Calculated properties

Calculations on the reaction Si-O + H2S → Si-SH + H-O of one molecule with one Si-O bond in OSG (SiCOH) with one methyl group per three Si atoms (modeled as Si₃₀C₁₀O₅₅H₃₀) (at one 1.62 Å bond picked as typical, with the attacked Si bonded to 4 O, and the leaving O to 2 Si at an angle of 137° to the bond, in the product) with r²SCAN+rVV10 (remark: the glass is a bond-switching model; the attacked bond doesn't fully break) yield a Bader effective charge of the Si being attacked of 3.14 e, a net atomic charge of the leaving O from Bader analysis of -1.53 e, an atoms-in-molecules (AIM) net charge of the molecule's sulfur of -0.64 e and a Bader charge on the transferred H atom of 0.67 e. With r²SCAN+rVV10, we obtain for the reaction Si-Si + H2 → Si-H + H-Si of one molecule with one Si-Si bond in a-SiOₓ (x = 1.5, Si₄₄O₆₆ model) (at one 2.36 Å bond picked for a low transition state and for a low product, with the attacked Si bonded to 2 O and 2 Si, and the leaving Si to 2 O and 2 Si at angles of 100°, 101° and 108° to the bond, at the transition state) (remark: the glass is a bond-switching model; other bonds change too; the highest of 2 saddles) a Bader effective charge of the Si being attacked of 1.82 e, a net atomic charge of the leaving Si from Bader analysis of 1.82 e, a Bader charge of the molecule-derived attacking H of -0.69 e and a Bader charge on the transferred H atom of -0.46 e. With r²SCAN+rVV10, we obtain for the reaction Si-C + H2S → Si-SH + H-C of one molecule with one Si-C bond in hydrogenated amorphous silicon carbide (SiC:H) with 42% H (modelled as Si40C44H60) (at one 1.89 Å bond picked for a low product, with the attacked Si bonded to 4 C, and the leaving C to 1 H and 3 Si at angles of 84°, 113° and 116° to the bond, at the transition state) (remark: the glass is a bond-switching model; the highest of 2 saddles) a Bader effective charge of the Si being attacked of 2.64 e, a net atomic charge of the leaving C from Bader analysis of -1.80 e, an atoms-in-molecules (AIM) net charge of the molecule's sulfur of -0.13 e and a Bader charge on the transferred H atom of 0.07 e. Calculations on the reaction Si-O + H2 → Si-H + H-O of one molecule with one Si-O bond in non-crystalline Al₂SiO₅ (at one 1.61 Å bond picked as typical, with the attacked Si bonded to 4 O, and the leaving O to 2 Si at an angle of 144° to the bond, before the molecule comes) with r²SCAN+rVV10 (remark: a learned potential made the glass) yield a Bader effective charge of the Si being attacked of 3.25 e and a net atomic charge of the leaving O from Bader analysis of -1.64 e. With r²SCAN+rVV10, we obtain for the reaction Si-C + HBr → Si-Br + H-C of one molecule with one Si-C bond in bridged organosilica glass (SiCOH) with 25% CH₂ and 75% O bridges (simulated as Si₃₂C₁₆O₄₈H₃₂) (at one 1.87 Å bond picked for a low product, with the attacked Si bonded to 2 O and 2 C, and the leaving C to 2 H and 2 Si at angles of 103°, 114° and 116° to the bond, at the transition state) (remark: the glass is a bond-switching model; other bonds change too) a Bader effective charge of the Si being attacked of 2.91 e, a net atomic charge of the leaving C from Bader analysis of -1.31 e, an atoms-in-molecules (AIM) net charge of the molecule's bromine of -0.70 e and a Bader charge on the transferred H atom of 0.57 e. With r²SCAN+rVV10, we obtain for the reaction Si-O + CH3OH → Si-OCH3 + H-O of one molecule with one Si-O bond in non-crystalline Si₂N₂O (at one 1.61 Å bond picked as typical, with the attacked Si bonded to 3 O and 1 N, and the leaving O to 2 Si at an angle of 114° to the bond, with the molecule beside it, before it reacts) (remark: a learned potential made the glass) a Bader effective charge of the Si being attacked of 3.21 e, a net atomic charge of the leaving O from Bader analysis of -1.63 e, an atoms-in-molecules (AIM) net charge of the molecule's oxygen of -1.34 e and a Bader charge on the transferred H atom of 0.66 e. Calculations on the reaction Si-H + HCl → Si-Cl + H2 of one molecule with one Si-H bond in hydrogenated amorphous silicon carbonitride (SiCN:H) with 21% H (modelled as Si46N32C26H28) (at one 1.49 Å bond picked for a low transition state and for a low product, with the attacked Si bonded to 1 H, 2 N and 1 C, and the leaving H to 1 Si, before the molecule comes) with r²SCAN+rVV10 (remark: the glass is a bond-switching model) yield a Bader effective charge of the Si being attacked of 2.87 e and a net atomic charge of the leaving H from Bader analysis of -0.67 e. Calculations on the reaction Si-O + H2 → Si-H + H-O of one molecule with one Si-O bond in densified vitreous SiO₂ (at one 1.65 Å bond picked for a low transition state, with the attacked Si bonded to 4 O, and the leaving O to 2 Si at an angle of 123° to the bond, at the transition state) with r²SCAN+rVV10 (remark: the glass is a bond-switching model) yield a Bader effective charge of the Si being attacked of 3.22 e, a net atomic charge of the leaving O from Bader analysis of -1.54 e, a Bader charge of the molecule-derived attacking H of -0.52 e and a Bader charge on the transferred H atom of 0.48 e. With r²SCAN+rVV10, we obtain for the reaction Si-O + HCl → Si-Cl + H-O of one molecule with one Si-O bond in amorphous SiOₓ with x = 1.75 (modelled as Si40O70) (at one 1.63 Å bond picked as typical, with the attacked Si bonded to 4 O, and the leaving O to 2 Si at an angle of 137° to the bond, at the transition state) (remark: the glass is a bond-switching model) a Bader effective charge of the Si being attacked of 3.20 e, a net atomic charge of the leaving O from Bader analysis of -1.54 e, an atoms-in-molecules (AIM) net charge of the molecule's chlorine of -0.70 e and a Bader charge on the transferred H atom of 0.65 e. Calculations on the reaction Si-N + CH3OH → Si-OCH3 + H-N of one molecule with one Si-N bond in amorphous SiBCN containing 8 atomic percent hydrogen (modeled as Si₂₈B₂₄N₅₄C₈H₁₀) (at one 1.84 Å bond picked for a low transition state and for a low product, with the attacked Si bonded to 4 N, and the leaving N to 3 Si at angles of 108° and 129° to the bond, in the product) with r²SCAN+rVV10 (remark: the glass is a bond-switching model) yield a Bader effective charge of the Si being attacked of 3.13 e, a net atomic charge of the leaving N from Bader analysis of -2.01 e, an atoms-in-molecules (AIM) net charge of the molecule's oxygen of -1.41 e and a Bader charge on the transferred H atom of 0.48 e. Calculations on the reaction Si-O + HF → Si-F + H-O of one molecule with one Si-O bond in non-crystalline La₂Si₂O₇ (at one 1.61 Å bond picked as typical, with the attacked Si bonded to 4 O, and the leaving O to 1 Si and 3 La at angles of 94°, 96° and 145° to the bond, with the molecule beside it, before it reacts) with r²SCAN+rVV10 (remark: a learned potential made the glass; other bonds change too) yield a Bader effective charge of the Si being attacked of 3.21 e, a net atomic charge of the leaving O from Bader analysis of -1.55 e, an atoms-in-molecules (AIM) net charge of the molecule's fluorine of -0.81 e and a Bader charge on the transferred H atom of 0.70 e. With r²SCAN+rVV10, we obtain for the reaction Si-CH3 + H2S → Si-SH + CH4 of one molecule with one Si-CH3 bond in porous OSG low-k dielectric (SiCOH) with Si:CH3 = 3:2 (represented by Si₂₇C₁₈O₄₅H₅₄) (at one 1.84 Å bond picked as typical, with the attacked Si bonded to O at 1.62, O at 1.62, O at 1.64 and C at 1.84 Å, and the leaving C to H at 1.09, H at 1.09, H at 1.10 and Si at 1.84 Å at angles of 111°, 111° and 111° to the bond, before the molecule comes) (remark: the glass is a bond-switching model) a Bader effective charge of the Si being attacked of 3.15 e and a net atomic charge of the leaving C from Bader analysis of -0.76 e.